Simulation summary

crystal  space group  case  method  remark  result
reaction Al(EtCp)Cl2* → AlCl2* + (EtCp)* on Al-terminated Ni2Al3(10-11)  -  -  harmonic transition-state theory on optB88-vdW//rev-vdW-DF2  the same calculation in rev-vdW-DF2 missed its lab check on barriers  200 °C forward rate constant, log10(k/s⁻¹) 6.8; 300 °C forward rate constant, log10(k/s⁻¹) 7.7; 400 °C forward rate constant, log10(k/s⁻¹) 8.3; log10 of the reverse rate constant in s⁻¹ at 300 °C, per site at unit coverages 5.5; log10 of the reactive uptake coefficient per gas-surface collision at T = 300 °C 0.0
ordered Ga0.25Al0.75P  P-43m  fluorine-on-phosphorus substitution (FP), an ordered alloy  HSE06  -  most positive thermodynamically stable charge state 2 e; lowest stable net charge 0.00 e
isolated Ta adatom on Os(0001) at an A step (square microfacet)  -  -  transition-state theory on RPBE with r2SCAN+rVV10's prefactor  the same calculation in r2SCAN+rVV10 missed its lab check on barriers; the prefactor is assumed, and may be tenfold off  step-edge exchange rate per path for adatom descent at 25 °C 0.0088 s⁻¹; step-edge exchange rate per path for adatom descent at 100 °C 7.0 s⁻¹; step-edge exchange rate per path for adatom descent at 250 °C 14000 s⁻¹; step-edge exchange rate per path for adatom descent at 400 °C 950000 s⁻¹
a-In–Ga–Zn–O with cation ratio In:Ga:Zn = 1:4:1  -  O atom (bonded to 1 In, 1 Ga and 1 Zn; 3.41 Å from the defect) at an O vacancy (charge 0; the missing O was bonded to 2 Ga and 1 Zn; nearest metals Ga at 1.6 Å, Zn at 1.7 Å, Ga at 2.2 Å, Ga at 2.6 Å and In at 3.3 Å)  LAK on r2SCAN geometries  such values missed their lab check; a learned potential made the glass  ¹⁷O NMR quadrupolar coupling parameter C_Q -3.73 MHz
Zn,W-codoped polar orthorhombic Hf0.5Zr0.5O2 (Pca2₁) with 6.25% Zn and 6.25% W on the cation sites  -  stress-free, one quasi-random Hf14Zr14Zn2W2O64 cell, lowest unconstrained path found for polarization reversal in 32 formula units  r2SCAN+rVV10  not checked against measurements  polarization switching barrier 29.2 meV per formula unit
a-SiO2 surface at a coverage of 4.1 OH/nm²  -  band of the bend of OH bonded to Si (the highest in wavenumber of 3 such; one mode per cell) at the reacting site before the step O-H* + SiH3(NiPr2) → O-SiH3* + HNiPr2, 1.5 nm² cell  PBEsol  not checked against measurements; one small patch, and a learned potential made the glass; rough, from few k-points  absolute IR intensity A per cell (E ∥ surface, both directions summed) 210 km/mol
SiI3OC(CH3)(CHC(CH3)(O)) adsorbed on Ni/Si-terminated NiSi(010) (axes b < a < c)  -  -  rev-vdW-DF2  this method missed its lab check; a lower, chelated state may have been missed  adsorption energy ΔE_ads (exothermic negative) -2.84 eV; formation energy, gas references CH4, H2O, SiH4, HI and H2 0.06 eV
vapor-phase conversion of WO2Cl2 and BBr3 into WO2BrCl and BBr2Cl by exchange of ligands  -  -  transition-state theory with Eckart tunneling on CCSD(T)//ωB97X-D3(BJ)  not checked against measurements; its basis overbinds saddles with such heavy atoms, so the barrier is probably too low  log10 of the high-pressure-limit rate constant (cm³ molecule⁻¹ s⁻¹) at 100 °C -19.2; log10 of the high-pressure-limit rate constant (cm³ molecule⁻¹ s⁻¹) at 200 °C -18.4; log10 of the high-pressure-limit rate constant (cm³ molecule⁻¹ s⁻¹) at 300 °C -17.9; log10 of the high-pressure-limit rate constant (cm³ molecule⁻¹ s⁻¹) at 400 °C -17.5
Si_2O≡Si dangling bond near the Si(001)/HfO2 interface  -  0.4 Å into the Si from interface 1, the upper (001) face of Si against HfO2, total charge 0, reaction: Si-H + NH3 → Si-NH2 + H2  r2SCAN  one path at one site in one model; not checked against measurements  ΔE‡ (forward) 1.48 eV
Ga-Zn-O in the amorphous phase (Ga:Zn at. ratio 1:5)  -  O atom (bonded to 1 Ga and 2 Zn; 3.20 Å from the defect) at an O vacancy with one H 2.1 Å away (charge -1; as H on metal; the missing O was bonded to 1 Ga and 2 Zn; the metals nearest to the vacant site are Ga at 1.4 Å, Zn at 1.7 Å, Zn at 1.7 Å, Zn at 2.9 Å and Ga at 3.2 Å)  r2SCAN  such values missed their lab check; a learned potential made the glass; metals trap two of the electrons, and in HSE06 such forms are almost never as stable as charge +1  ¹⁷O NMR quadrupolar coupling parameter C_Q 5.17 MHz; asymmetry parameter η of the electric field gradient tensor 0.48
SiO2-covered 4H-SiC(1-100)  -  C atom (bonded to 1 H at 1.10 Å and 3 Si at 1.89 Å; bonded to the added H; 3.0 Å into the 4H-SiC from the interface) at interstitial H (charge +1; 2.1 Å into the 4H-SiC from the interface) in a stack  PBEsol ΔSCF on HSE06 geometries  atoms' shifts narrowly missed their lab check; one small model of the interface  C 1s binding energy shift with respect to the average in the interior of defect-free 4H-SiC 1.12 eV; initial-state part of ΔEB(C 1s) w.r.t. the mean EB of interior sites in 4H-SiC with the defect absent 1.10 eV; final-state contribution to the C 1s core-level shift relative to the mean line inside defect-free 4H-SiC 0.02 eV
Ti→Si substitution at the coincident-site-lattice interface of C54 TiSi2(001) and 2H (wurtzite) AlN(000-1) with N termination  -  one antisite atom per 0.79 nm², matched at 4:9 surface cells, rotated by 0.1°, AlN strained by 2.5% and 1.9%, with a the shortest axis and c the longest  r2SCAN  not checked against measurements; an idealized interface, with no sites tried inside the AlN; the fracture surfaces are metastable; may depend strongly on the coverage; the conductor would break within itself first  E_seg,FS (antisite, bulk TiSi2 substitutional site to TiSi2 fracture surface, negative if bound) -4.45 eV
polar orthorhombic (Pca21) Hf0.5Zr0.5O2 with Sr on 6.25% of the cation sites and W on 6.25% of the cation sites  -  stress-free, one quasi-random Hf14Zr14Sr2W2O64 cell, single domain, axis 1 the long one and 3 along the polarization as counted from fluorite  PBEsol  not checked against measurements  e33 -1.62 C m⁻²; e31 -2.03 C m⁻²; e32 -1.63 C m⁻²; e15 -0.26 C m⁻²; e24 0.74 C m⁻²
the reaction cyclo[CH2CH2CH2CH2CH2CH2CHCH]* → cyclo[CH2CH2CH2CHCH2CH2CHCH]* + H* on Al/Cu-terminated θ-CuAl2(101)  -  -  r2SCAN+rVV10//rev-vdW-DF2  not checked against measurements  ΔEr (each adsorbed species calculated separately) 0.09 eV
gaseous Mo(PhEt)(CO)  -  name: carbonyl(ethylbenzene)molybdenum  G0W0@ωB97X-D3(BJ)//ωB97X-D3(BJ)  not checked against measurements  binding energy of occupied level 19, counted from the highest, with levels of like energy grouped 19.0 eV; binding energy of occupied level 20, counted from the highest, with levels of like energy grouped 19.7 eV; binding energy of occupied level 21, counted from the highest, with levels of like energy grouped 20.6 eV; binding energy of occupied level 22, counted from the highest, with levels of like energy grouped 23.3 eV; binding energy of occupied level 23, counted from the highest, with levels of like energy grouped 24.7 eV; binding energy of occupied level 24, counted from the highest, with levels of like energy grouped 26.4 eV
4H-SiC(0001), with one H on each top Si atom  -  band of the umbrella of CH3 bonded to N (mixed with the antisymmetric deformation of CH3 bonded to N; 6 modes per cell) at the reacting site after the step Si-H* + Hf(NMe2)4 → Si-Hf(NMe2)3* + HNMe2, 1.0 nm² cell  r2SCAN+rVV10  the product may have lower forms  harmonic band position averaged over modes with intensities as weights 1443 1/cm; harmonic frequency ω of the deuterated analog (D for H) 1101 1/cm